DFT results

| Crystal | Space group | Case | Method | Result |
|---|---|---|---|---|
| Ta3AlC2 MAX phase | - | +1.5% [1-100] uniaxial strain, lateral dimensions fixed | PBEsol | N(E) within ~0.4 eV of EF 0.217 states/eV per atom; total energy per atom referenced to zero strain 4.021 meV/atom; uniaxial stress (+ tensile, − compressive) 6.563 GPa |
| La2Cu | Pnnm | - | BLYP | N(E) within ~0.4 eV of EF 1.731 states/eV per atom |
| Si10GeC | Cm | - | optB88-vdW | N(E) within ~0.4 eV of EF 0.065 states/eV per atom |
| Y4Fe4BC3 | I4mm | - | PBEsol | N(E) within ~0.4 eV of EF 0.879 states/eV per atom; Voigt–Reuss–Hill shear modulus 65.86 GPa; Young's modulus E in the Hill approximation 161.4 GPa; maximum phonon frequency at Γ (simulation cell) 596.3 1/cm; mixing enthalpy with respect to P4/nmm YFeB and P4/nmm YFeC -3.866 meV/atom; VRH Poisson's ratio 0.225 |
| Ga4NP2As | Pmm2 | - | PBEsol | N(E) within ~0.4 eV of EF 0.031 states/eV per atom; maximum phonon frequency at Γ (simulation cell) 544.9 1/cm |
| W2Nb4C5Si | P3m1 | - | r2SCAN+SOC | N(E) within ~0.4 eV of EF 0.511 states/eV per atom |
| Hf2ZrGa3Al6 | Fmmm | under 6 GPa pressure | WC | N(E) within ~0.4 eV of EF 0.306 states/eV per atom |
| 4Hb-TaS2 | P63/mmc | -0.75% equibiaxial strain in (11-20) | rVV10 | N(E) within ~0.4 eV of EF 0.543 states/eV per atom; total energy per atom referenced to zero strain 0.841 meV/atom; average of the two in-plane principal stresses (tension taken as positive) -0.920 GPa |